DFT results

crystal  symmetry  method  result
PdNiPb₂O₆  R3  hybrid DFT (HSE06)  magnitude of the largest Ni magnetic moment within atomic spheres 1.68 μB
CaFeVP₄O₁₄  P1  hybrid DFT (HSE06)  magnitude of the largest Fe magnetic moment within atomic spheres 4.06 μB; magnitude of the largest V magnetic moment within atomic spheres 1.55 μB; magnitude of the largest O magnetic moment within atomic spheres 0.10 μB
TcScLaO₆  C2  hybrid DFT (HSE06)  magnitude of the largest Tc magnetic moment within atomic spheres 0.49 μB
La6PtO12  R-3  hybrid DFT (HSE06)  magnitude of the largest Pt magnetic moment within atomic spheres 0.69 μB; magnitude of the largest O magnetic moment within atomic spheres 0.28 μB
WTa₃SeS₇  R3m  hybrid DFT (HSE06)  magnitude of the largest Ta magnetic moment within atomic spheres 0.36 μB
Cu₂Mn₃VP₆O₂₄  P1  hybrid DFT (HSE06)  magnitude of the largest Mn magnetic moment within atomic spheres 3.28 μB; magnitude of the largest Cu magnetic moment within atomic spheres 0.81 μB; magnitude of the largest V magnetic moment within atomic spheres 0.78 μB
BaB₃F₁₂  P6₃/m  hybrid DFT (HSE06)  magnitude of the largest F magnetic moment within atomic spheres 0.15 μB
SrTaS3  Pnma  hybrid DFT (HSE06)  magnitude of the largest Ta magnetic moment within atomic spheres 0.23 μB
UCs₃I₂Cl₆  C2/m  hybrid DFT (HSE06)  magnitude of the largest U magnetic moment within atomic spheres 1.07 μB
spinel cadmium ferrite  -  hybrid DFT (HSE06)  magnitude of the largest Fe magnetic moment within atomic spheres 4.07 μB
Fe₂SrI₈  C2/m  hybrid DFT (HSE06)  magnitude of the largest Fe magnetic moment within atomic spheres 3.87 μB; magnitude of the largest I magnetic moment within atomic spheres 0.15 μB
AgRuCl4  P-1  hybrid DFT (HSE06)  magnitude of the largest Ru magnetic moment within atomic spheres 0.73 μB
rhodium tetrafluoride  Fdd2  hybrid DFT (HSE06)  magnitude of the largest Rh magnetic moment within atomic spheres 0.54 μB; magnitude of the largest F magnetic moment within atomic spheres 0.12 μB
C₇H₁₀CoN₂O₁₁  P-1  hybrid DFT (HSE06)  magnitude of the largest Co magnetic moment within atomic spheres 2.65 μB
Cu₂LiCs₂Br₆  C2/m  hybrid DFT (HSE06)  magnitude of the largest Cu magnetic moment within atomic spheres 0.28 μB
CaFeSi4O10  P4/ncc  hybrid DFT (HSE06)  magnitude of the largest Fe magnetic moment within atomic spheres 3.46 μB